Simulation summary

Cr3VS6 [R-3] was studied in GGA-PBEsol (remark: not the ground state), where its elastic constant C44 equals 65.71 GPa, its highest zone-centre vibration of the computed cell equals 366.1 cm⁻¹, its largest spin moment on one atom equals 2.656 μB, its Poisson's ratio (Hill average) equals 0.212, its longitudinal speed of sound in a polycrystal equals 6.127 km/s and its transverse speed of sound in a polycrystal equals 3.706 km/s.
Within PET-OMAD-S (machine-learned potential), Al2GaPAs2 [P3m1] is found to have an elastic constant C44 of 33.44 GPa, a Poisson's ratio (Hill average) of 0.272, a Vickers hardness (empirical estimate) of 5.780 GPa, a longitudinal speed of sound in a polycrystal of 5.643 km/s, a transverse speed of sound in a polycrystal of 3.160 km/s and an elastic Debye temperature of 373.8 K.
PdAg2Mg6 [P-3m1] was studied in MACE-MPA-0 (machine-learned potential), where its elastic constant C44 equals 14.88 GPa, its Poisson's ratio (Hill average) equals 0.343, its longitudinal speed of sound in a polycrystal equals 4.101 km/s, its transverse speed of sound in a polycrystal equals 2.005 km/s and its elastic Debye temperature equals 250.6 K.
Sn2SrN2 [R-3m] was studied in SevenNet-l3i5+D3(BJ) (machine-learned potential) (remark: doubtful: it relaxed to a cell whose proportions differ from the given one's by over 8%), where its elastic constant C44 equals 6.94 GPa and its Poisson's ratio (Hill average) equals 0.384.
Within GGA-PBEsol, GaIrHfMg [F-43m] is found to have an elastic constant C44 of 108.8 GPa and a Poisson's ratio (Hill average) of 0.349.
Within DFT-LDA, PtRb2 [Fm-3m] is found to have an elastic constant C44 of 4.11 GPa, a Poisson's ratio (Hill average) of 0.371, a longitudinal speed of sound in a polycrystal of 2.306 km/s, a transverse speed of sound in a polycrystal of 1.042 km/s and an elastic Debye temperature of 106.1 K.
Pt4Ta3 [I4/mmm] was studied in MACE-MPA-0 (machine-learned potential), where its elastic constant C44 equals 107.1 GPa and its Poisson's ratio (Hill average) equals 0.361.
Within MACE-MPA-0 (machine-learned potential), BeSeO4 (beryllium selenate) [I-4] is found to have an elastic constant C44 of 34.57 GPa, a Poisson's ratio (Hill average) of 0.165, a longitudinal speed of sound in a polycrystal of 4.837 km/s, a transverse speed of sound in a polycrystal of 3.064 km/s and an elastic Debye temperature of 420.1 K.
Within SevenNet-0 (machine-learned potential), Pd5CuAs [P4/mmm] is found to have an elastic constant C44 of 53.03 GPa, a Poisson's ratio (Hill average) of 0.376, a longitudinal speed of sound in a polycrystal of 4.474 km/s, a transverse speed of sound in a polycrystal of 1.995 km/s and an elastic Debye temperature of 267.6 K.
Hg3ZnSTe3 [R3m] was studied in DFT-LDA, where its elastic constant C44 equals 11.72 GPa, its Poisson's ratio (Hill average) equals 0.363, its longitudinal speed of sound in a polycrystal equals 3.079 km/s, its transverse speed of sound in a polycrystal equals 1.427 km/s and its elastic Debye temperature equals 154.6 K.
Within PET-MAD-S 1.6 (machine-learned potential), ordered InP0.4Sb0.6 [I-4m2] is found to have an elastic constant C44 of 30.95 GPa, a Poisson's ratio (Hill average) of 0.299, a Vickers hardness (empirical estimate) of 3.514 GPa, a longitudinal speed of sound in a polycrystal of 3.893 km/s, a transverse speed of sound in a polycrystal of 2.083 km/s and an elastic Debye temperature of 220.5 K.
Within PET-OMAD-S (machine-learned potential), Rh3Ca2As [R-3m] is found to have an elastic constant C44 of 35.03 GPa, a Poisson's ratio (Hill average) of 0.322, a longitudinal speed of sound in a polycrystal of 5.018 km/s, a transverse speed of sound in a polycrystal of 2.570 km/s and an elastic Debye temperature of 332.4 K.
Hg4CdMg2S7 [R3m] was studied in PET-OMat-S+D3(BJ) (machine-learned potential), where its elastic constant C44 equals 13.55 GPa, its Poisson's ratio (Hill average) equals 0.373, its longitudinal speed of sound in a polycrystal equals 3.669 km/s, its transverse speed of sound in a polycrystal equals 1.651 km/s and its elastic Debye temperature equals 190.3 K.
Within PET-OMat-S (machine-learned potential), Sn2GaLa2Ge [P-6m2] is found to have an elastic constant C44 of 29.67 GPa and a Poisson's ratio (Hill average) of 0.402.
ordered In0.4Ga0.6Sb0.2As0.8 [R3m] was studied in GGA-PBEsol, where its elastic constant C44 equals 26.55 GPa, its Poisson's ratio (Hill average) equals 0.287, its Vickers hardness (empirical estimate) equals 4.303 GPa, its longitudinal speed of sound in a polycrystal equals 4.169 km/s, its transverse speed of sound in a polycrystal equals 2.280 km/s and its elastic Debye temperature equals 255.3 K.
Within PET-MAD-S 1.6 (machine-learned potential), GaIn6As7 [R3m] is found to have an elastic constant C44 of 22.28 GPa, a Poisson's ratio (Hill average) of 0.303, a Vickers hardness (empirical estimate) of 3.862 GPa, a longitudinal speed of sound in a polycrystal of 4.050 km/s, a transverse speed of sound in a polycrystal of 2.155 km/s and an elastic Debye temperature of 237.1 K.
LaSeF (lanthanum fluoride selenide) [P-6m2] was studied in PET-OMAD-S (machine-learned potential), where its elastic constant C44 equals 42.40 GPa, its Poisson's ratio (Hill average) equals 0.286, its longitudinal speed of sound in a polycrystal equals 4.097 km/s, its transverse speed of sound in a polycrystal equals 2.242 km/s and its elastic Debye temperature equals 270.2 K.
Cd3Zn3S2Se4 [P3m1] was studied in PET-OMat-S (machine-learned potential), where its elastic constant C44 equals 18.40 GPa, its Poisson's ratio (Hill average) equals 0.325, its longitudinal speed of sound in a polycrystal equals 3.981 km/s, its transverse speed of sound in a polycrystal equals 2.028 km/s and its elastic Debye temperature equals 229.9 K.
Within r²SCAN, MgYAuAg [F-43m] is found to have an elastic constant C44 of 17.69 GPa, a Poisson's ratio (Hill average) of 0.397, a longitudinal speed of sound in a polycrystal of 3.573 km/s, a transverse speed of sound in a polycrystal of 1.476 km/s and an elastic Debye temperature of 181.2 K.
Within PET-OMAD-S (machine-learned potential), GaB2NSb2 [P3m1] is found to have an elastic constant C44 of 46.60 GPa, a Poisson's ratio (Hill average) of 0.248, a longitudinal speed of sound in a polycrystal of 5.489 km/s, a transverse speed of sound in a polycrystal of 3.178 km/s and an elastic Debye temperature of 417.3 K.
LaCaSe2 [P4/mmm] was studied in PET-OMAD-S (machine-learned potential), where its elastic constant C44 equals 15.27 GPa, its Poisson's ratio (Hill average) equals 0.290, its longitudinal speed of sound in a polycrystal equals 4.281 km/s, its transverse speed of sound in a polycrystal equals 2.327 km/s and its elastic Debye temperature equals 259.6 K.
Within MEAM (force field), Pd4Mo [I4/m] is found to have an elastic constant C44 of 86.68 GPa, a Poisson's ratio (Hill average) of 0.373, a longitudinal speed of sound in a polycrystal of 5.010 km/s, a transverse speed of sound in a polycrystal of 2.251 km/s and an elastic Debye temperature of 307.8 K.
ordered Mg0.2Hg0.8S [R3m] was studied in PET-OMAD-S (machine-learned potential), where its elastic constant C44 equals 12.70 GPa, its Poisson's ratio (Hill average) equals 0.386, its longitudinal speed of sound in a polycrystal equals 3.412 km/s, its transverse speed of sound in a polycrystal equals 1.470 km/s and its elastic Debye temperature equals 169.7 K.
BaCsCl3 [P4/mbm] was studied in PET-OMat-S+D3(BJ) (machine-learned potential), where its elastic constant C44 equals 5.69 GPa, its highest zone-centre vibration of the computed cell equals 219.9 cm⁻¹ and its Poisson's ratio (Hill average) equals 0.327.